Relaxed structures from a DFT study of In on Hf's site next to Zr on Hf's site in HfO2 (P21/c)

They can include metastable forms, forms that only their symmetry keeps from distorting, and reference structures, such as a clean host or a free molecule. Many lattices were held, and may come from another functional. Learned potentials proposed many of the starting structures, and made any amorphous part.

A supercell with the defect (46 Hf, 1 In, 96 O and 1 Zr atoms, charge +1, net moment 2 μB), relaxed in HSE06:
144
Lattice="-4.2489 10.3633 -5.2169 4.2489 10.3633 5.2169 11.0918 -5.1816 -5.2374" pbc="T T T"
In 7.645 5.252 -8.933
O 6.215 6.539 -7.919
O 6.598 3.782 -7.703
O 6.634 9.059 -7.743
O 8.491 11.247 -7.078
O 8.472 0.861 -7.045
O 3.373 6.06 -7.041
Hf 5.059 10.159 -6.768
Hf 5.074 4.959 -6.749
O 8.495 6.057 -6.729
Hf 7.302 2.358 -6.314
Hf 2.191 7.56 -6.316
Hf 7.227 7.636 -6.313
O 9.043 3.438 -6.052
O 9.028 -1.717 -6.041
O 3.901 3.463 -6.02
O 3.911 8.645 -6.029
O -1.219 8.66 -5.999
O 8.993 8.684 -6.016
O 10.856 -3.893 -5.406
O 10.852 11.594 -5.357
O 5.734 1.247 -5.344
O 10.856 1.241 -5.349
O 5.731 6.446 -5.325
O 10.893 6.429 -5.342
O 0.619 6.454 -5.335
O 0.619 11.633 -5.328
O 5.726 11.611 -5.348
O 6.21 3.916 -5.114
O 1.103 9.12 -5.112
O 6.215 9.094 -5.113
O 8.127 6.79 -4.558
O 8.046 12.044 -4.456
O 8.045 1.713 -4.43
O 2.928 6.902 -4.427
O 2.925 12.094 -4.428
O -2.181 12.132 -4.306
Hf 9.77 -2.388 -4.165
Hf 9.755 2.801 -4.155
Hf 9.803 7.997 -4.167
Hf 9.733 13.145 -4.159
Hf 4.639 2.796 -4.143
Hf -0.475 8.011 -4.133
Hf 4.632 7.981 -4.135
Zr -0.334 13.227 -4.115
Hf 4.653 13.175 -4.147
Hf 6.867 0.209 -3.713
Hf 11.975 0.222 -3.72
Hf 1.754 5.405 -3.71
Hf 6.85 5.36 -3.711
Hf 12 5.398 -3.706
Hf 1.77 10.579 -3.696
Hf 6.865 10.572 -3.699
Hf 11.988 10.583 -3.716
Hf 6.875 15.758 -3.711
O 8.583 -0.878 -3.433
O 3.469 4.303 -3.412
O 8.573 4.289 -3.425
O 8.551 9.414 -3.406
O 3.478 9.499 -3.422
O -1.571 9.592 -3.374
O 3.485 14.681 -3.415
O 8.587 14.669 -3.422
O 10.409 11.665 -2.75
O 5.301 1.334 -2.727
O 10.417 1.338 -2.746
O 0.19 6.52 -2.727
O 5.306 6.507 -2.734
O 10.424 6.519 -2.748
O 0.217 11.713 -2.7
O 5.308 11.695 -2.737
O 5.314 16.882 -2.734
O 5.786 -1.331 -2.507
O 0.669 3.851 -2.511
O 5.787 3.85 -2.51
O 10.89 3.852 -2.522
O 0.698 9.021 -2.494
O 5.777 9.022 -2.506
O 10.904 9.025 -2.527
O 0.695 14.24 -2.496
O 5.791 14.209 -2.51
O 7.646 6.104 -1.886
O 7.61 0.876 -1.828
O 2.503 6.046 -1.825
O 12.73 6.056 -1.836
O 2.511 11.23 -1.81
O 7.625 11.241 -1.838
O 2.515 16.434 -1.811
O 2.489 0.878 -1.744
Hf 9.337 4.972 -1.553
Hf 4.219 -0.214 -1.521
Hf -0.906 4.973 -1.535
Hf 4.211 4.967 -1.538
Hf -0.816 10.114 -1.482
Hf 4.222 10.146 -1.529
Hf 9.332 10.137 -1.547
Hf -0.903 15.331 -1.524
Hf 4.231 15.339 -1.536
Hf 1.292 2.408 -1.14
Hf 6.452 2.378 -1.104
Hf 11.542 2.372 -1.112
Hf 1.341 7.537 -1.087
Hf 6.445 7.561 -1.1
Hf 11.557 7.555 -1.104
Hf 1.353 12.737 -1.08
Hf 6.44 12.735 -1.097
Hf 1.317 17.928 -1.084
O 3.048 3.459 -0.783
O 8.152 3.479 -0.816
O 13.234 3.468 -0.823
O 3.051 8.635 -0.81
O 8.144 8.667 -0.788
O 3.055 13.831 -0.814
O 4.885 6.445 -0.125
O 9.992 6.439 -0.133
O 4.878 11.621 -0.129
O 0.264 3.906 0.111
O 10.464 3.921 0.094
O 5.395 3.956 0.096
O 0.256 9.091 0.114
O 5.357 9.113 0.109
O 10.47 9.102 0.09
O 0.242 14.276 0.106
O 5.36 14.297 0.098
O 0.176 19.409 0.058
O 2.092 6.868 0.783
O 7.203 6.902 0.775
O 12.31 6.89 0.775
O 2.087 12.085 0.798
O 7.178 12.073 0.801
O 2.048 17.304 0.823
Hf 3.793 7.985 1.074
Hf 8.907 7.999 1.072
Hf 3.792 13.174 1.063
Hf 6.039 5.432 1.526
Hf 6.004 10.568 1.523
O 2.575 4.229 1.815
O 2.614 9.483 1.803
O 7.719 9.491 1.827
O 2.619 14.685 1.792
O 4.441 6.514 2.486
O 4.455 11.705 2.47
O 4.925 9.031 2.71
Hf 3.348 10.142 3.688
